Simulation summary

formula & system & functional & remark & quadrupole coupling C_Q of ¹⁷O [MHz] & field-gradient asymmetry η \\
\hline
amorphous In-Ga-Zn-O (In:Ga:Zn = 1:3:2) & O atom (bonded to 2 Ga and 2 Zn at 1.87 to 2.08 Å), pristine, quenched model 3 & r2SCAN & such values missed their lab check; a learned potential made the glass; the sign means little, as η is near 1 & 2.31 & 0.93 \\